Computed values

DFT-r2SCAN predicts that Sc7Pd2Se2 in Imm2 has a product of resistivity and electron mean free path along the least favourable axis of 111 ×10⁻¹⁶ Ω m².
DFT-r2SCAN gives Tm2Fe17C3 in R-3m a product of resistivity and electron mean free path along the least favourable axis of 25.3 ×10⁻¹⁶ Ω m² and a current spin polarization of 54 %.
r2SCAN+rVV10 gives Y3SbSe2 in Immm a product of resistivity and electron mean free path along the least favourable axis of 17.8 ×10⁻¹⁶ Ω m².
DFT-r2SCAN predicts that ordered Hf0.25Ti0.75Si in Pm has a product of resistivity and electron mean free path along the least favourable axis of 34.8 ×10⁻¹⁶ Ω m².